Calculated properties

[PET-OMat-S (machine-learned potential)] monoclinic Cd2 Hg2 S1 Se1 Te2 [Pm]: ΔHf = -0.3 eV/atom
[HSE06] trigonal Al2 Ga3 Lu1 [P-3m1] (remark: doubtful: it includes the strain energy of another functional's geometry): ΔHf = -0.3 eV/atom